Calculated properties

formula & case & method & remark & result \\
\hline
bare W(110) & Si atom (in SiH; bonded to H, and to 4 W of the surface) of the adsorbed product of the step SiH3* → SiH2* + H* (earlier: SiH4 dissociates at its bond to H), coverage 0.88 per nm² & r²SCAN+rVV10 & the product may have lower forms & length of the Si–H bond 1.48 angstrom; closest Si–W contact distance to the surface 2.47 angstrom; maximum bond length r_max(Si–W_surf) 3.05 angstrom; Δz above the uppermost heavy atom of the adsorbate-free surface 1.9 angstrom \\
clean Cu2O(111) & Si atom (in C8H21N2Si; bonded to H and 2 N, and to O and Cu of the surface) of reacted SiH2(NEt2)2 (split into C8H21N2Si (on Cu and O) and H (on Cu)), adsorbed at an areal density of 0.81/nm² & r²SCAN+rVV10 & another termination may be more stable; the surface is metastable, as it has a lower form; includes a rearrangement of the slab; other products may be lower & length of the Si–H bond 1.53 angstrom; shortest Si–N bond length 1.70 angstrom; longest Si–N bond length 1.81 angstrom; silicon–oxygen bond distance to the surface 1.62 angstrom; silicon–copper bond distance to the surface 2.70 angstrom; Δz above the uppermost heavy atom of the adsorbate-free surface 1.3 angstrom \\
bare Si0.5Ge0.5(100) slab with surface dimers buckled in a p(2 × 2) pattern & Si atom (in SiH3; bonded to 3 H, and to Si of the surface) of reacted Si2H6 (split into SiH3 (on Si) and SiH3 (on Ge)), adsorbed at an areal density of 0.82/nm² & r²SCAN+rVV10 & one random arrangement of the alloy; other products may be lower & length of the Si–H bond 1.49 angstrom; bond distance r(Si–Si) to the surface 2.34 angstrom; Δz above the uppermost heavy atom of the adsorbate-free surface 1.7 angstrom \\
clean Co(0001) & Si atom (in ClHSi; bonded to H and Cl, and to 3 Co of the surface) of reacted SiH3Cl (split into ClH2Si (on Co) and H (on Co)), adsorbed at an areal density of 1.19/nm² & r²SCAN+rVV10 & other products may be lower & length of the Si–H bond 1.71 angstrom; length of the Si–Cl bond 2.04 angstrom; closest Si–Co contact distance to the surface 2.21 angstrom; maximum bond length r_max(Si–Co_surf) 2.25 angstrom; Δz above the uppermost heavy atom of the adsorbate-free surface 1.8 angstrom \\